Compound  Case  Theory  Remark  Thermochemical threshold energy at 0 K [eV]
gas-phase dissociative ionization e⁻ + SnMe3I → SnMe2I + CH3⁺ + 2 e⁻  -  PBE0-D3(BJ)//ωB97X-D3(BJ)  not checked against measurements  12.79
e + HfCl(NH3) → NH3 + HfCl+ + 2e (dissociative ionization, gas phase)  -  B2GP-PLYP-D3(BJ)//ωB97X-D3(BJ)  not checked against measurements  8.15
CO⁺ + Mo(C2H4)(CO)2 + 2e⁻ fragmentation channel of gas-phase Mo(C2H4)(CO)3 under electron impact  -  B2GP-PLYP-D3(BJ)//ωB97X-D3(BJ)  not checked against measurements  16.04
the gas-phase dissociative electron attachment e⁻ + TaFCl4 → TaFCl3 + Cl⁻  -  B2GP-PLYP-D3(BJ)//ωB97X-D3(BJ)  not checked against measurements  0.42
gas-phase dissociative electron attachment e⁻ + SnCl3(dmae) → SnCl3⁻ + dmae  dmae: 2-dimethylaminoethoxo  B2GP-PLYP-D3(BJ)//ωB97X-D3(BJ)  not checked against measurements  -0.24
process RuH4(g) + e⁻ → RuH3⁺(g, rearranged) + H(g) + 2e⁻  -  r2SCAN-D4//ωB97X-D3(BJ)  not checked against measurements  10.86
gas-phase dissociative ionization e⁻ + Zr(NMe2)2(OH) → Zr(NMe2)2 + OH⁺ + 2 e⁻  -  B2GP-PLYP-D3(BJ)//ωB97X-D3(BJ)  not checked against measurements; a ground state's spin is unsure  18.61
gas-phase dissociative electron attachment e⁻ + i-C3F7CN → (CF3)2CCN⁻ + F  parent molecule: heptafluoroisobutyronitrile  ωB97M-V//ωB97X-D3(BJ)  not checked against measurements  0.52
gas-phase electron–CClI3 collision process yielding the CClI2⁺ fragment ion, a neutral I atom and 2 free electrons  -  ωB97M-V//ωB97X-D3(BJ)  -  9.19
the gas-phase dissociative electron attachment e⁻ + TiMeCl2 → TiMeCl + Cl⁻  -  CCSD(T)//ωB97X-D3(BJ)  not checked against measurements  1.38
the gas-phase dissociative ionization e⁻ + MnI2 → MnI⁺ + I + 2 e⁻  -  r2SCAN-D4//ωB97X-D3(BJ)  not checked against measurements; includes a large, rough spin-orbit shift  10.85
NO⁺ + Fe(NO) + 2e⁻ fragmentation channel of gas-phase Fe(NO)2 under electron impact  -  r2SCAN-D4//ωB97X-D3(BJ)  not checked against measurements; a ground state's spin is unsure  12.41
the gas-phase dissociative electron attachment e⁻ + NbF3 → NbF2⁻ + F  -  r2SCAN-D4//ωB97X-D3(BJ)  not checked against measurements; a ground state's spin is unsure  5.04
gas-phase ion-pair formation e⁻ + benzotriazole → C6H4N3⁺ (SMILES c1ccc2c(c1)[N]N=N2) + H⁻ + e⁻  -  ωB97M-V//ωB97X-D3(BJ)  not checked against measurements; a ground state's spin is unsure  12.78
the gas-phase dissociative ionization e⁻ + tBuNHNH2 → tBu⁺ + N2H3 + 2 e⁻  parent molecule: tert-butylhydrazine  PBE0-D3(BJ)//ωB97X-D3(BJ)  -  9.23
the gas-phase ion-pair formation e⁻ + AlMe2(nBu) → AlMe(nBu)⁺ + CH3⁻ + e⁻  -  PBE0-D3(BJ)//ωB97X-D3(BJ)  not checked against measurements  9.12
gas-phase dissociative ionization e⁻ + HfF2(NMe2) → HfF(NMe2) + F⁺ + 2 e⁻  -  r2SCAN-D4//ωB97X-D3(BJ)  not checked against measurements  24.74
gas-phase electron–SnCl2Br collision process yielding the SnCl2⁺ fragment ion, a neutral Br atom and 2 free electrons  -  r2SCAN-D4//ωB97X-D3(BJ)  not checked against measurements  11.36
gas-phase electron–TiHF3 collision process yielding the TiF3⁺ fragment ion, a neutral H atom and 2 free electrons  -  CCSD(T)//ωB97X-D3(BJ)  not checked against measurements  11.82
electron-impact ion-pair formation from gas-phase Sc(OH)2 yielding Sc(OH)⁺ and OH⁻  -  ωB97M-V//ωB97X-D3(BJ)  not checked against measurements; unsure, as CCSD(T) disagrees  9.51
reaction Si(CF3)Cl2(g) + e⁻ → Si(CF3)Cl(g) + Cl⁻(g)  -  CCSD(T)//ωB97X-D3(BJ)  not checked against measurements  -0.37
AsH3⁺ + LaCl3 + 2e⁻ fragmentation channel of gas-phase LaCl3(AsH3) under electron impact  -  r2SCAN-D4//ωB97X-D3(BJ)  not checked against measurements  10.26
gas-phase ion-pair formation e⁻ + MoMe(CO)3 → Mo(CO)3⁺ + CH3⁻ + e⁻  -  B2GP-PLYP-D3(BJ)//ωB97X-D3(BJ)  not checked against measurements  9.83
gas-phase ion-pair formation e⁻ + Ni(CO)(CNMe) → Ni(CNMe)⁻ + CO⁺ + e⁻  CNMe: methyl isocyanide  B2GP-PLYP-D3(BJ)//ωB97X-D3(BJ)  not checked against measurements; the double hybrid and the other functionals disagree  17.79